Simulation summary

According to rev-vdW-DF2, the reaction BH3* → BH2* + H* on Ir(211) precovered with 3.7 B per nm² (1.09 nm² cell) (remark: this method missed its lab check on clean surfaces' barriers; a bond is so stretched that an adsorbate may be little more than its pieces; an adsorbed state may be short-lived; no saddle was found on the path; the top lies below the separated reactants or products) has an energy of the proposed path's top above the adsorbed reactant of 0.10 eV.